- MoSi2 (space group I4/mmm), interstitial Ta (Ta_i) diffusion: r2SCAN meta-GGA (remark: not checked against measurements) migration barrier (within the (001) plane) 1.59 eV, upper bound on the migration barrier (in all three dimensions) 3.67 eV, energy of the true interstitial above the lowest form, where it takes a host atom's site 0.30 eV, migration barrier as a true interstitial, never resting on a host atom's site 1.29 eV
- GeO2 with an amorphous structure, reaction Ge-O + HF → Ge-F + H-O of one molecule with one Ge-O bond, at one 1.76 Å bond picked for a low transition state, with the attacked Ge bonded to 4 O, and the leaving O to 2 Ge at an angle of 110° to the bond: r²SCAN+rVV10 (remark: this method missed its lab check on reaction energies; a learned potential made the glass; the attacked bond doesn't fully break) reaction energy (from the free gas and the empty glass, negative if favourable) -0.68 eV
- the gas-phase dissociative electron attachment e⁻ + MoCp2H → MoCpH⁻ + Cp: r²SCAN-D4//ωB97X-D3(BJ) (remark: not checked against measurements) thermochemical threshold energy at 0 K 3.81 eV
- Hacac adsorbed on Al-terminated θ-CuAl2(001), Hacac: acetylacetone (enol): r²SCAN+rVV10//rev-vdW-DF2 (remark: the same calculation in rev-vdW-DF2 missed its lab check) adsorption energy (negative if bound) -2.10 eV, formation energy (against CH4(g), H2O(g) and H2(g)) 3.92 eV
- glassy InGaZnO4, metal with the most spin at interstitial H (charge 0; with a neutral H atom or a hole on O): LAK on r²SCAN geometries (remark: a learned potential made the glass; the isotropic part lacks core polarization; such forms are almost never the stable ones; some sites aren't minima in HSE06; most sites ionize in HSE06) isotropic ⁶⁷Zn hyperfine coupling (mean over 17 sites where that is Zn) -40.0 MHz, isotropic ⁶⁷Zn hyperfine coupling (lowest of 17 sites where that is Zn) -74.0 MHz, isotropic ⁶⁷Zn hyperfine coupling (highest of 17 sites where that is Zn) 6.0 MHz, scatter (1σ) of the isotropic ⁶⁷Zn hyperfine coupling (over 17 sites where that is Zn) 25 MHz
- O-deficient Al-doped monoclinic Hf0.5Zr0.5O2 (P21/c), 6.25% of cations replaced by Al, 1.56% of O sites vacant to balance the dopant and 3.12% more vacant and uncompensated, stress-free, one quasi-random Hf15Zr15Al2O61 cell: r²SCAN+rVV10 density 7.713 g/cm³, effective polar phonon frequency 351 cm-1
- amorphous ternary oxide containing indium and zinc in a mole ratio of 1 to 1, In atom (bonded to 6 O; 3.77 Å from the defect) at interstitial H (charge -1; as H on metal; nearest metals Zn at 1.7 Å, In at 1.8 Å, In at 3.1 Å, Zn at 3.1 Å and In at 3.3 Å): HSE06 on r²SCAN geometries (remark: such values missed their lab check, which had only other elements; a learned potential made the glass; usually not the lowest form at this charge; includes a lasting rearrangement of the glass) quadrupole coupling C_Q of ¹¹⁵In 142 MHz
- the aqueous cleavage of the Si-N bond of Si(OSiH3)(NH2)2-NHSiH3 (a cluster model of silicon oxynitride) by H3PO4, 3 further explicit waters, etchant at 1 mol/L, associative path: ωB97M-V/SMD//B3LYP-D4 (remark: this method missed its lab check; probably overstates the barrier, as another protonated group would leave first; ωB97M-V's Si-N barriers are far below those from measured etch rates) Gibbs energy barrier at 25 °C (largest rise from the reactants or any minimum reached first) 44.2 kJ/mol, log10 of the Eyring rate per bond in s⁻¹ (25 °C, 1 mol/L of etchant) 5.0
- zinc-blende SiGe (space group F-43m), silicon–germanium divacancy (v_Si–v_Ge), an ordered alloy, charge -2, spin 1, about Cs symmetry, nucleus: Si with 4 Ge at 2.40 to 2.42 Å, 2.42 Å from the atom with the most spin, mean of 2 alike: PBEsol on HSE06 geometries (remark: not a gapped ground state in this method) net spin on the atom (in its Voronoi cell) 0.040 electrons
- reaction Al(N(CH3)2)3* + Ti(N(CH3)2)2Cl2* → Al(N(CH3)2)3Cl* + Ti(N(CH3)2)2Cl* on Al-terminated γ-TiAl(110): rev-vdW-DF2 Ti-Cl distance in the transition state (breaking bond) 3.17 Å, Al-Cl distance in the transition state (forming bond) 2.87 Å, magnitude of the transition state's imaginary frequency (rigid slab) 138 cm-1, net Bader charge on the adsorbate in the transition state -2.34 e, zero-point correction to the forward barrier 0.00 eV
- Si2N2O (space group Cmc21), O antisite on the N site (O_N), charge 0, spin 1/2, about C1 symmetry, nucleus: O with 2 Si at 1.63 Å, part of the defect, 2.9 Å from the atom with the most spin: r²SCAN on HSE06 geometries (remark: this charge is never the stable one; in a test radical the isotropic part was over 25% off the all-electron value) isotropic ¹⁷O hyperfine coupling a -0.09 MHz, axial ¹⁷O hyperfine coupling b (A∥ = a + 2b) -0.16 MHz
- FSG (SiOF) with 7 at.% F (modeled as Si36F8O68), reaction Si-O + HF → Si-F + H-O of one molecule with one Si-O bond, at one 1.62 Å bond picked as typical, with the attacked Si bonded to 4 O, and the leaving O to 2 Si at an angle of 142° to the bond, with the molecule beside it, before it reacts: r²SCAN+rVV10 (remark: the glass is a bond-switching model) Bader charge of the attacked Si 3.28 e, Bader charge of the leaving O -1.63 e, Bader charge of the molecule's F -0.79 e, Bader charge of the transferred H 0.77 e
- Ce-substituted Pca2₁ HfO2, 12.5% of cation sites, (111) film at +2% biaxial strain, one quasi-random Hf28Ce4O64 cell: r²SCAN+rVV10 density 9.773 g/cm³, effective polar phonon frequency 272 cm-1
- fluorinated wurtzite ZnO(0001), with 5.6 bridging F per nm², etch step *ZnF + HCl(g) → *ZnF-Cl + H (on 1 F) (HCl splitting its H-Cl bond), at a site with one O that starts bonded to Zn at 1.94, Zn at 2.01, Zn at 2.04 and Zn at 2.05 Å, 1.08 nm² cell: r²SCAN+rVV10 (remark: not checked against measurements; no saddle was found; the polar slab has an unscreened field) activation barrier (from the start of the path) 0.00 eV
- phosphosilicate glass (PSG) with P:Si = 1:8 (Si32P4O74 model), reaction Si-O + H2O → Si-OH + H-O of one molecule with one Si-O bond, at the bond with the lowest transition state found: r²SCAN+rVV10 (remark: barely checked against measurements; the glass is a bond-switching model; probably about 0.2 eV too low, to judge by coupled cluster on molecules) activation barrier (from the molecule's lowest state beside the bond) 0.83 eV
- Ruddlesden-Popper Ca4Ti3O10, stress-free: r²SCAN+rVV10 (remark: not checked against measurements; the Ruddlesden-Popper cell can't hold tilts that may lower it) energy relative to 3 perovskite CaTiO3 + 1 rock-salt CaO 150.9 meV per formula unit
- Co(CO)3(NO)(a) → Co(CO)3(a) + NO(a), CoAl(110), Al/Co termination: RPBE//rev-vdW-DF2 (remark: the program warned about an electronic state; no saddle was found on the path) energy of the proposed path's top above the adsorbed reactant 0.07 eV, energy of the proposed path's top relative to the gas-phase reactant -1.03 eV
- orthorhombic Hf0.5Zr0.5O2(100)/amorphous Al2O3 stack, O atom (bonded to 2 Al at 1.77 to 1.93 Å and 1 Zr at 2.15 Å; 2.4 Å from the defect's centre; 1.0 Å into the amorphous Al2O3 from the interface) at interstitial H (charge -1; 2.3 Å into the amorphous Al2O3 from the interface) in a stack: HSE06 ΔSCF (remark: atoms' shifts narrowly missed their lab check; one small model of the interface; the alloy is an ordered stand-in; includes a wider rearrangement of the stack; atoms move off their sites) core-level O 1s binding-energy shift (relative to the same atom without the defect) -0.16 eV
- H3PO4-mediated Si–O bond scission in the SiO2 model cluster Si(OSiH3)2(OH)-OSiH3 in water, 3 further explicit waters, etchant at 1 mol/L, associative path: PBE0-D3(BJ)/SMD//B3LYP-D4 (remark: this method missed its lab check) Gibbs energy barrier at 25 °C (largest rise from the reactants or any minimum reached first) 75.9 kJ/mol, log10 of the Eyring rate per bond in s⁻¹ (25 °C, 1 mol/L of etchant) -0.5
- gaseous PH2F, name: fluorophosphine: PBE0-D3(BJ)//ωB97X-D3(BJ) (remark: not checked against measurements) adiabatic ionization energy 9.85 eV
- gas-phase dissociation Al(vinyl)3 → Al(vinyl)2 + C2H3: B2GP-PLYP-D3(BJ)//ωB97X-D3(BJ) (remark: not checked against measurements) bond dissociation energy at 0 K 3.92 eV
- the intermediate in the aqueous cleavage of the Si-C bond of Si(OH)3-CH2OH (a cluster model of a low-k film, as made or after a plasma) by water, 3 further explicit waters, in pure water, associative path; at this point: adduct: B3LYP-D4/C-PCM Si-C distance (bond to the leaving group) 1.908 Å
- the gas-phase reaction AlH2(CF3) → AlH(CF3) + H: CCSD(T)//PBE0-D3(BJ) (remark: not checked against measurements) bond dissociation enthalpy at 298 K 354.9 kJ/mol
- the gas-phase ion-pair formation e⁻ + Mo(CO)4(PH3) → Mo(CO)3(PH3)⁻ + CO⁺ + e⁻: ωB97M-V//ωB97X-D3(BJ) (remark: not checked against measurements) thermochemical threshold energy at 0 K 14.69 eV
- aqueous-phase attack of the H2F3⁻ ion that cleaves the Si–N bond of Si(NHSiH3)2F-NHSiH3 (a cluster representing silicon nitride), 3 further explicit waters, etchant at 1 mol/L, associative path: ωB97M-V/C-PCM//B3LYP-D4 (remark: this method missed its lab check) Gibbs energy of the reactant complex relative to the separated reactants (25 °C) 30.7 kJ/mol, Gibbs energy of the first transition state relative to the separated reactants (Si-F forms and H transfer, 25 °C) 54.9 kJ/mol, Gibbs energy of the first intermediate relative to the separated reactants (adduct, 25 °C) 18.4 kJ/mol, Gibbs energy of the second transition state relative to the separated reactants (4 H transfers, 25 °C) 33.0 kJ/mol, Gibbs energy of the second intermediate relative to the separated reactants (adduct, 25 °C) 6.0 kJ/mol, Gibbs energy of the third intermediate relative to the separated reactants (adduct, 25 °C) -0.3 kJ/mol
- dissociation of adsorbed SiH3F into adsorbed SiH2F and H on Mo(321): harmonic transition-state theory on optB88-vdW//rev-vdW-DF2 (remark: the same calculation in rev-vdW-DF2 missed its lab check on barriers; it probably has a faster way to split) log10 of the forward rate constant in s⁻¹ (200 °C) 12.8, log10 of the forward rate constant in s⁻¹ (300 °C) 12.8, log10 of the forward rate constant in s⁻¹ (400 °C) 12.8, log10 of the backward rate constant in s⁻¹ (300 °C, per site at unit coverages) 3.5, log10 of the reaction probability per collision from the gas (300 °C) 0.0
- Cu3Au-type PdCu3, averaged over orientations, single crystal with fully diffuse surfaces: RPBE + a Boltzmann size-effect model (remark: not checked against measurements; its bulk resistivity comes from a calculation that missed its lab check) square-wire resistivity at 295 K (5 nm wide) 20.5 μΩ cm, square-wire resistivity at 295 K (10 nm wide) 12.0 μΩ cm, square-wire resistivity at 295 K (20 nm wide) 7.61 μΩ cm, square-wire resistivity at 295 K (50 nm wide) 4.93 μΩ cm
- near-surface outward diffusion of atomic H in the Al-terminated Al3Ti(110) slab, 1.4 H atoms/nm², from its most stable site 2.15 to 4.3 Å deep to that up to 2.15 Å deep, no tunneling: RPBE + harmonic transition-state theory on rescaled rev-vdW-DF2 geometries and vibrations (remark: not checked against measurements) log10 of the rate constant in s⁻¹ (200 °C) 10.7, log10 of the rate constant in s⁻¹ (300 °C) 11.1, log10 of the rate constant in s⁻¹ (400 °C) 11.4
- the gas-phase dissociation Bi(SiH3) → Bi + SiH3: CCSD(T)//ωB97X-D3(BJ) (remark: not checked against measurements) bond dissociation energy at 0 K 1.84 eV
- gas-phase reaction SbCl3(OH2) → SbCl3 + H2O: a collision-limit estimate on ωB97M-V//PBE0-D3(BJ) (remark: not checked against measurements; a ligand is only loosely held) log10 of an upper bound on the high-pressure rate constant in s⁻¹ (200 °C) 12.9
- non-crystalline In–Ga–Zn oxide with [In]:[Ga]:[Zn] = 1:2:1, O atom (bonded to 3 Ga; 3.00 Å from the defect) at an O vacancy holding two H (charge +2; as one H on metal and a hydroxyl; the missing O was bonded to 1 In, 2 Ga and 1 Zn; nearest metals Zn at 1.8 Å, In at 2.0 Å, Ga at 2.4 Å, Ga at 2.8 Å and Ga at 3.2 Å): r2SCAN meta-GGA (remark: such values missed their lab check; a learned potential made the glass; includes a lasting rearrangement of the glass) quadrupole coupling C_Q of ¹⁷O 4.36 MHz, field-gradient asymmetry η 0.34
- single Ru adatom on α-cristobalite SiO2(101) with 4.9 NH2 per nm², unreacted with the surface: HSE06+D3(BJ)//r²SCAN+rVV10 (remark: the same calculation in r2SCAN+rVV10 missed its lab check; may include a change of the surface itself; an atom lies within the surface; the program warned about an electronic state; the surface is metastable, as it has a lower form) binding energy against the free atom (positive if bound) 1.55 eV